VNi₂Pt [I4̄m2] was studied in DFT (r2SCAN) (remark: The state that began with all its spins parallel has lost its moments, and lies 7.0 meV per spin above this order in r2SCAN, which is far less than parallel spins do in the model. So its spins don't follow the model, and none of these values can be relied on), where its θCW equals 40 K.
Within DFT (r2SCAN), ZrTi₄Ga₂ [Cmmm] (remark: The state that began with all its spins parallel has lost its moments, and lies 21 meV per spin above this order in r2SCAN, which is far less than parallel spins do in the model. So its spins don't follow the model, and none of these values can be relied on) is found to have a θCW of -37 K.
EuNi₂As₂ [I4/mmm] was studied in r2SCAN+U, where its θCW equals -20 K. In the lab, it shows a Curie-Weiss temperature of -12 K.
TiNiGa [P6₃/mmc] was studied in DFT (r2SCAN), where its θCW equals 39 K.